Simulation summary

| Crystal | System | Theory | Remark | X-ray absorption onset E_onset at the O K edge (0.25 Mb criterion) [eV] | Centroid energy of the O K-edge absorption spectrum between 528 and 548 eV [eV] | E_peak (O K-edge XAS, peak 1 of 3) [eV] | O K-edge NEXAFS peak energy (2nd peak out of 3) [eV] | Energy position of peak 3 of 3 in the O K-edge absorption spectrum [eV] |
|---|---|---|---|---|---|---|---|---|
| InGaZnO4 in the amorphous phase | O atom (neighbours Zn at 1.86 Å (which has 3 O), Ga at 1.87 Å (4 O), Ga at 1.91 Å (4 O); 2.46 Å from the defect) at an O vacancy (charge 0; the missing O was bonded to 2 Ga and 2 Zn; nearest metals Ga at 1.4 Å, Zn at 1.6 Å, Zn at 2.3 Å, Ga at 2.4 Å and Zn at 3.5 Å), 1 eV line broadening, absolute energy scale set by the measured peak of ZnO | r²SCAN with half a core hole | such values missed their lab check; a learned potential made the glass | 532.64 | 539.11 | 535.9 | 539.6 | 543.8 |